orthorhombic MgNiSn$_{2}$ [Cmmm], (100) surface, thickness t = 4.6 Å by LDA → electronic density of states near the Fermi level (within about 0.2 eV) 0.605 states/eV per atom
PtPd4Bi, (010) film, about 8 Å thick (on the ordered crystal's own axes), with Zn for the outermost Pd by PBEsol → electronic density of states near the Fermi level (within about 0.2 eV) 0.445 states/eV per atom
rhombohedral Ti$_{2}$AgAl$_{3}$ [R$\bar{3}$m], neutral interstitial helium, 24-atom supercell, referenced to the pure elements by PBEsol → E$_{f}$ 2.4 eV
monoclinic Hf$_{2}$Ta$_{3}$Si$_{4}$ [P2$_{1}$/c] by PET-MAD-S 1.6 (machine-learned potential) (remark: without LO-TO splitting) → top zone-centre optical mode 448 cm⁻¹
tetragonal Y$_{5}$PtZn$_{4}$ [P4/mmm], (101) surface, thickness t = 13.8 Å by HSEsol → vacuum work function 3.4 eV
InSnGaF6 [P3] by rVV10 (remark: doubtful) → lattice parameter c 5.025 Å
monoclinic Zr$_{2}$Ta$_{2}$WC$_{5}$ [Cm], neutral carbon vacancy (site 3 of 5), supercell of 30 atoms by HSE06 → electronic density of states near the Fermi level (within about 0.4 eV) 0.256 states/eV per atom
trigonal ScGa$_{2}$Al$_{3}$N$_{6}$ [P3m1], neutral gallium-on-aluminum antisite (site 1 of 3), 36-atom supercell, referenced to the pure elements by r2SCAN → E$_{f}$ 1.9 eV
orthorhombic WOF$_{3}$ [Cmcm], atomically thin sheet, 1 layer thick by r2SCAN+SOC → electronic density of states near the Fermi level (within about 0.2 eV) 0.619 states/eV per atom
trigonal Ge$_{6}$SSe$_{4}$Te [P3m1], neutral selenium-on-germanium antisite (site 6 of 6), supercell of 48 atoms by N12 (remark: doubtful: the moment doesn't fit the electron count, so bands are partly filled on this k-mesh) → total magnetic moment per cell 1.581 μ_B, largest atomic spin magnetic moment 0.692 μ_B
MoMnF5 [C2/c], neutral Mn vacancy, 28-atom cell by r2SCAN → total magnetic moment per cell 5 μ_B, largest atomic spin magnetic moment 4.586 μ_B
orthorhombic PtNi$_{2}$ [Cmcm], (010) surface, thickness t = 11.0 Å by LDA (remark: doubtful: it includes the strain energy of another functional's geometry) → surface energy σ 2.5 J/m^2
theta-Al$_{2}$O$_{3}$ by r2SCAN → shortest nearest-neighbor distance 1.754 Å
tetragonal Zr$_{5}$Te$_{4}$ [I4/m], indium substitutional on zirconium (12-fold site), substitution level 1/15 by HSE06 → electronic density of states near the Fermi level (within about 0.4 eV) 0.435 states/eV per atom
orthorhombic GaAl$_{5}$P$_{3}$As$_{3}$ [Pmm2], neutral aluminum vacancy (site 1 of 5), 24-atom supercell, referenced to the pure elements by PBEsol → E$_{f}$ 3.9 eV
Mn$_{2}$Ga$_{2}$Si, (0001) slab, ≈10-Å-thick layer with the outermost Ga substituted by In, indices in the ordered crystal's lattice basis by HSE06 → magnetic moment per atom 1.4 Bohr magnetons per atom
orthorhombic SrCaAl$_{4}$O$_{8}$ [Imm2], fluorine substitutional on oxygen (site 1 of 3), substitution level 1/24 by r2SCAN → unit-cell edge length a 8.049 Å, b-axis lattice constant 8.977 Å, lattice parameter c 5.019 Å, average distance from the dopant site to its 2 nearest neighbors 1.845 Å, per-atom volume change ΔV/V$_{0}$ 1.971 %
tetragonal RuPt$_{4}$Pd [P4/mmm], (110) surface, thickness t = 7.7 Å by rev-vdW-DF2 → electronic density of states near the Fermi level (within about 0.2 eV) 1.491 states/eV per atom
orthorhombic Bi$_{3}$InTe$_{6}$ [Cmc2$_{1}$] by HISS → theoretical electronic band gap 0.8 eV
monoclinic Fe$_{4}$Pt$_{2}$Pd$_{2}$Ni [C2/m], (100) surface, thickness t = 5.4 Å by PBEsol+DMFT → theoretical electronic band gap 0.0 eV
Fe4Pt3Pd [P4/mmm], neutral H interstitial, 32-atom cell by PBEsol → electronic density of states near the Fermi level (within about 0.4 eV) 0.736 states/eV per atom, DOS spin polarization near E$_{F}$ -35.13 %, total magnetic moment per cell 51.49 μ_B, largest atomic spin magnetic moment 2.919 μ_B
rhombohedral MgScPd$_{4}$Sn$_{2}$ [R$\bar{3}$m] by PBEsol → elastic stiffness coefficient c$_{33}$ 224.1 GPa, elastic stiffness coefficient c$_{44}$ 35.02 GPa, ν$_{VRH}$ 0.366, polycrystalline longitudinal sound velocity 4.548 km s⁻¹, v$_{t}$ (polycrystal) 2.088 km s⁻¹, Debye temperature Θ$_{D}$ from the average sound velocity 273.4 K
triclinic Pd$_{8}$GaTe$_{2}$ [P$\bar{1}$] by HSE06 → theoretical electronic band gap 0.0 eV
O2I [P21/c], neutral O vacancy (site 4 of 4), 24-atom cell, O-rich by rVV10 → E$_{f}$ 1.2 eV